First-principles data

* VGe₂ [I4/mmm, #139]: PBEsol (remark: without LO-TO splitting) top zone-centre optical mode 245 cm⁻¹
* B19 PtNb, applied [010]–[001] shear of +3.6%: rSCAN calculated band-gap energy 0.00 eV [observed: unstrained PtNb (phase not stated): band gap 0 eV (a metal, no gap)]